r2SCAN ΔSCF on r2SCAN+rVV10 geometries run on (-111)-oriented monoclinic HfO2 after surface hydroxylation (2.3 × 10¹⁴ terminal and 2.3 × 10¹⁴ bridging OH groups/cm²), surface O atom (bonded to 2 H and Hf; donating an H bond to O; 0.1 Å above the adsorbate-free surface's top heavy atom) beside reacted SF4 (split into F3S (on O) and F (on Hf)), at a coverage of 0.76/nm² (remark: its lab check passed, but had no case like this; other products may be lower) finished: binding energy Eb of the oxygen 1s level with respect to the vacuum level of the surface without adsorbates (calibrated to one measured line) = 538.94 eV, O 1s CLS relative to the substrate component = 3.74 eV, O 1s BE shift from the substrate line (initial-state part only) = 1.83 eV, core-hole screening contribution to the O 1s BE shift relative to the substrate signal = 1.91 eV
PBEsol ΔSCF on r2SCAN+rVV10 geometries run on silanol-terminated SiO2 (α-cristobalite, (101) face) with 4.9 single ≡Si–OH sites per nm², surface O atom (bonded to Si, and to P of the adsorbate; 0.4 Å below the adsorbate-free surface's top heavy atom) beside the adsorbed product of the step O-H* + P(NMe2)3 → O-P(NMe2)2* + HNMe2, at a coverage of 0.61/nm² (remark: its lab check passed, but had no case like this; the product may have lower forms) finished: binding energy Eb of the oxygen 1s level with respect to the vacuum level of the surface without adsorbates (calibrated to one measured line) = 538.03 eV, O 1s CLS relative to the substrate component = 0.09 eV
HSE06 ΔSCF on r2SCAN+rVV10 geometries run on bare InAs (110) substrate, O atom (in ClMoO2; bonded to Mo, and to In of the surface; one of 2 alike) of the adsorbed product of the step MoO2Cl2 → MoO2Cl* + Cl*, at a coverage of 0.64/nm² (remark: its lab check passed, but had no case like this; the product may have lower forms; less sure, as electrons probably drifted into a level that the hole pulls down) finished: binding energy Eb of the oxygen 1s level with respect to the vacuum level of the surface without adsorbates (calibrated to one measured line) = 535.77 eV
r2SCAN ΔSCF on r2SCAN+rVV10 geometries run on amorphous InGaZnO4 with 6.9 OH per nm², O atom (in a molecule with no bond to the surface; bonded to C; one of 6 alike) of intact adsorbed Mo(CO)6, coverage 0.86 per nm² (remark: its lab check passed, but had no case like this; one small patch, and a learned potential made the glass; the surface is metastable, as it has a lower form) finished: binding energy Eb of the oxygen 1s level with respect to the vacuum level of the surface without adsorbates (calibrated to one measured line) = 538.69 eV, O 1s CLS relative to the substrate component = 4.15 eV, O 1s BE shift from the substrate line (initial-state part only) = 3.07 eV, core-hole screening contribution to the O 1s BE shift relative to the substrate signal = 1.08 eV
r2SCAN ΔSCF on r2SCAN+rVV10 geometries run on adsorbate-free Co(0001), O atom (bonded to 3 Co of the surface) of the adsorbed product of the step OH* → O* + H* (earlier: OH is adsorbed alone), at a coverage of 1.19/nm² (remark: the product may have lower forms) finished: O 1s binding energy (referenced to the Fermi level, calibrated to one measured line) = 529.10 eV
HSE06 ΔSCF on r2SCAN+rVV10 geometries run on hydroxylated α-Al2O3 (0001) facet with bridge-bonded OH at a surface concentration of 15.3/nm², surface O atom (bonded to H and Al, and to Nb of the adsorbate; donating 2 H bonds to O; 0.2 Å above the adsorbate-free surface's top heavy atom) beside intact adsorbed Nb(OEt)5, at a coverage of 0.73/nm² (remark: its lab check passed, but had no case like this) finished: binding energy Eb of the oxygen 1s level with respect to the vacuum level of the surface without adsorbates (calibrated to one measured line) = 535.96 eV, O 1s CLS relative to the substrate component = 1.81 eV
HSE06 ΔSCF on r2SCAN+rVV10 geometries run on amorphous Ta2O5 with 4.7 OH per nm², surface O atom (bonded to 2 Ta, and to Ta of the adsorbate; 2.0 Å below the adsorbate-free surface's top heavy atom) beside the adsorbed product of the step O-H* + O-TaCl4* → (O)2TaCl3* + HCl (earlier: TaCl5 binds at O-H and loses Cl as HCl), coverage 0.79 per nm² (remark: its lab check passed, but had no case like this; one small patch, and a learned potential made the glass; the surface is metastable, as it has a lower form; the product may have lower forms) finished: binding energy Eb of the oxygen 1s level with respect to the vacuum level of the surface without adsorbates (calibrated to one measured line) = 534.83 eV, O 1s CLS relative to the substrate component = -0.49 eV
HSE06 ΔSCF on r2SCAN+rVV10 geometries run on hydroxylated m-ZrO2(-111) with 2.3 terminal OH, 2.3 bridging OH and 2.3 H2O per nm², surface O atom (bonded to H and Zr, and to Hf of the adsorbate; 0.1 Å below the adsorbate-free surface's top heavy atom; one of 2 alike) beside the adsorbed product of the step O-H* + Hf(NEtMe)4 → O-Hf(NEtMe)3* + HNEtMe, at a coverage of 0.75/nm² (remark: its lab check passed, but had no case like this; the product may have lower forms) finished: binding energy Eb of the oxygen 1s level with respect to the vacuum level of the surface without adsorbates (calibrated to one measured line) = 536.11 eV, O 1s CLS relative to the substrate component = 1.61 eV